Computed values

Ga$_3$Al$_2$PAs$_4$ (R3m), -0.8% uniaxial deformation along [11$\bar{2}$0] / HSE06 hybrid DFT / computed direct band gap 1.930 eV / E(ε) − E(0) 0.566 meV per atom / uniaxial stress (+ tensile, − compressive) -1.012 GPa
Al$_2$PSb (P3m1), -1.5% uniaxial deformation along [11$\bar{2}$0] / HSE06 hybrid DFT / computed direct band gap 0.871 eV
Ga4BAs4Sb (R3m) / HISS / computed bandgap energy 0.00 eV
Ba$_3$MgO$_4$ (Pmmm) / MACE-MPA-0 (machine-learned potential) / wavenumber of the lowest-lying optical phonon at the Brillouin zone centre (negative if imaginary) -255.6 1/cm
LiNaNb$_2$O$_6$ (Pmm2) / MACE-MPA-0 (machine-learned potential) / wavenumber of the lowest-lying optical phonon at the Brillouin zone centre (negative if imaginary) 79.02 1/cm
Au$_3$Hg$_2$ (I4/mmm) / PET-OMAD-S (machine-learned potential) / formation energy 0.04 eV atom⁻¹
Ag$_4$Br$_2$I$_3$Cl$_3$ (Cm) / TPSS / DOS near E$_F$ (about ±0.4 eV) 0.611 states/eV per atom
Ni$_3$AgAu$_2$In$_6$ (R$\bar{3}$) / HSE06 hybrid DFT / formation energy -0.15 eV atom⁻¹
Y2ZrN3 (C2/m) / HSE06 hybrid DFT / mean atomic volume 13.4 Å3/atom
TaSi$_2$ (Fddd), shear strain of +4.5% between the [100] and [001] directions / SevenNet-0 (machine-learned potential) (remark: without LO-TO splitting) / maximum zone-center phonon frequency (no LO-TO splitting) 334 1/cm
NbVN (P31m) / r2SCAN meta-GGA / formation energy -1.02 eV atom⁻¹
PtAl$_4$Si (R$\bar{3}$m) / DFT (PBEsol) / resistivity ρ at 300 K 14.5 μΩ-cm